Simulation summary

According to r²SCAN+rVV10, an In atom (bonded to 4 Mo of the surface) of reacted InCl3 (split into In (on Mo) and 3 × Cl (on Mo)) on pristine Mo(110) (θ = 0.89 nm⁻²) (remark: other products may be lower) has a distance from In to the nearest surface Mo atom of 2.79 Å, a maximum bond length r$_{max}$(In–Mo_surf) of 3.15 Å and a height h above the top non-H atom of the adsorbate-free slab of 2.3 Å.